{"formula": "HfZr3C4", "sg": "No. 221", "case": "vanadium incorporated on the Zr sublattice, site fraction 1/12", "xc": "r²SCAN+SOC", "density of states within about 0.4 eV of the Fermi level [states/eV per atom]": 0.170}
{"formula": "In3GaSbBi3", "sg": "No. 25", "xc": "r²SCAN+D3(BJ)", "density of states within about 0.4 eV of the Fermi level [states/eV per atom]": 0.343}
{"formula": "PtSeTe", "sg": "No. 156", "case": "P incorporated on the Se sublattice (P_Se), 16.7% P-doped", "xc": "PBE+D3(BJ)", "density of states within about 0.4 eV of the Fermi level [states/eV per atom]": 0.295}
{"formula": "Ti3Cu2Al2", "sg": "No. 107", "case": "Pt incorporated on the Cu sublattice (Pt_Cu) (site 2 of 2), 10% Pt-doped", "xc": "r2SCAN meta-GGA", "density of states within about 0.4 eV of the Fermi level [states/eV per atom]": 0.642}
{"formula": "Hf2Zr3NbN6", "sg": "No. 10", "case": "C incorporated on the N sublattice (C_N) (next to 1 Hf, 1 Nb and 4 Zr), site fraction 1/12", "xc": "GGA-PBEsol", "density of states within about 0.4 eV of the Fermi level [states/eV per atom]": 0.316}
{"formula": "Ge2Si3C3Sn2", "sg": "No. 160", "case": "Bi incorporated on the Sn sublattice (Bi_Sn) (3-fold site), site fraction 1/8", "xc": "r2SCAN meta-GGA", "density of states within about 0.4 eV of the Fermi level [states/eV per atom]": 0.103}
{"formula": "C15 NbCr2", "sg": "No. 227", "case": "Ta incorporated on the Nb sublattice (Ta_Nb), 12.5% Ta-doped", "xc": "GGA-PBEsol", "remark": "doubtful", "density of states within about 0.4 eV of the Fermi level [states/eV per atom]": 1.004}
{"formula": "CsCl-type SrCd", "case": "Zr incorporated on the Sr sublattice (Zr_Sr), 12.5% Zr-doped", "xc": "WC", "density of states within about 0.4 eV of the Fermi level [states/eV per atom]": 0.675}
{"formula": "Ta4Nb2C3", "sg": "No. 8", "xc": "GGA-PBE", "density of states within about 0.4 eV of the Fermi level [states/eV per atom]": 0.410}
{"formula": "HfTa2NbC4", "sg": "P-1", "xc": "PW91", "density of states within about 0.4 eV of the Fermi level [states/eV per atom]": 0.312}
{"formula": "NiCuAl2", "sg": "No. 8", "case": "Fe incorporated on the Cu sublattice (Fe_Cu), 11.1% Fe-doped", "xc": "GGA-PBE", "density of states within about 0.4 eV of the Fermi level [states/eV per atom]": 0.309, "spin polarisation near the Fermi level [%]": -6.50, "net spin moment of the cell [μB]": 0.827, "largest spin moment on one atom [μB]": 0.891}
{"formula": "AuAg9In2", "sg": "P4/mmm", "xc": "PW91", "remark": "doubtful", "density of states within about 0.4 eV of the Fermi level [states/eV per atom]": 0.269}
{"formula": "PbSi5", "sg": "P3m1", "xc": "GGA-PBE", "density of states within about 0.4 eV of the Fermi level [states/eV per atom]": 0.145}
{"formula": "cubic Laves phase HfCo2", "xc": "DFT-LDA", "density of states within about 0.4 eV of the Fermi level [states/eV per atom]": 1.365, "spin polarisation near the Fermi level [%]": -0.36, "largest spin moment on one atom [μB]": 0.008}
{"formula": "PtHgSn", "sg": "No. 216", "case": "Ni incorporated on the Pt sublattice (Ni_Pt), site fraction 1/8", "xc": "GGA-PBEsol", "density of states within about 0.4 eV of the Fermi level [states/eV per atom]": 0.434}
{"formula": "Hf4TaS6Te4", "sg": "No. 164", "xc": "vdW-DF-cx", "density of states within about 0.4 eV of the Fermi level [states/eV per atom]": 0.358}
{"formula": "CoNiSi4", "sg": "No. 123", "case": "(001) biaxial strain, ε∥ = -1%", "xc": "GGA-PBE", "density of states within about 0.4 eV of the Fermi level [states/eV per atom]": 0.185}
{"formula": "ZrGa3", "sg": "No. 139", "xc": "GGA-PBE", "density of states within about 0.4 eV of the Fermi level [states/eV per atom]": 0.305}
{"formula": "TiNbCN", "sg": "No. 119", "case": "B incorporated on the N sublattice (B_N) (next to 4 Nb and 2 Ti), 12.5% B-doped", "xc": "GGA-PBEsol", "density of states within about 0.4 eV of the Fermi level [states/eV per atom]": 0.343}
{"formula": "YGa3", "sg": "No. 194", "xc": "GGA-PBEsol", "density of states within about 0.4 eV of the Fermi level [states/eV per atom]": 0.274}
{"formula": "LiAg2Al", "sg": "No. 225", "case": "neutral Ag vacancy (V_Ag), 32-atom host supercell", "xc": "DFT-LDA", "density of states within about 0.4 eV of the Fermi level [states/eV per atom]": 0.289}
{"formula": "WRuSi", "sg": "P31m", "case": "As substituting for Si (3-fold site), 1 in 9", "xc": "r²SCAN+SOC", "remark": "doubtful: the average over energy may be far from the value at the Fermi level itself, and can even change the other way", "density of states within about 0.4 eV of the Fermi level [states/eV per atom]": 0.786}
{"formula": "TiAgAl2", "sg": "P4/mmm", "case": "neutral Al vacancy, 32-atom cell", "xc": "r2SCAN meta-GGA", "density of states within about 0.4 eV of the Fermi level [states/eV per atom]": 0.474}
{"formula": "ThSc3As4", "sg": "No. 221", "case": "Sn incorporated on the As sublattice (Sn_As) (next to 6 Sc), 12.5% Sn-doped", "xc": "r2SCAN meta-GGA", "density of states within about 0.4 eV of the Fermi level [states/eV per atom]": 0.258}
{"formula": "CoRu3Si8", "sg": "No. 221", "xc": "AM05", "density of states within about 0.4 eV of the Fermi level [states/eV per atom]": 0.480}
{"formula": "Ba2Ag2PBi", "sg": "No. 187", "case": "Cs incorporated on the Ba sublattice (Cs_Ba), 25% Cs-doped", "xc": "GGA-PBE", "density of states within about 0.4 eV of the Fermi level [states/eV per atom]": 0.214}
{"formula": "WMoIrCoCu4", "sg": "No. 38", "xc": "vdW-DF-cx", "density of states within about 0.4 eV of the Fermi level [states/eV per atom]": 0.915}
{"formula": "Hf3MoN4", "sg": "Pmn21", "xc": "GGA-PBEsol", "density of states within about 0.4 eV of the Fermi level [states/eV per atom]": 0.383}
{"formula": "LaPt2Si2", "sg": "No. 67", "case": "In incorporated on the Si sublattice (In_Si) (5-fold site), site fraction 1/12", "xc": "rev-vdW-DF2", "density of states within about 0.4 eV of the Fermi level [states/eV per atom]": 0.462}
{"formula": "Zr5Al2C3", "sg": "No. 12", "case": "Hf incorporated on the Zr sublattice (Hf_Zr) (site 3 of 3), site fraction 1/15", "xc": "GGA-PBE", "density of states within about 0.4 eV of the Fermi level [states/eV per atom]": 0.333}
{"formula": "SrAuSi3", "sg": "No. 107", "xc": "GGA-PBEsol", "density of states within about 0.4 eV of the Fermi level [states/eV per atom]": 0.271}
{"formula": "SrHg", "sg": "No. 221", "case": "Ag incorporated on the Hg sublattice (Ag_Hg), site fraction 1/16", "xc": "WC", "density of states within about 0.4 eV of the Fermi level [states/eV per atom]": 0.628}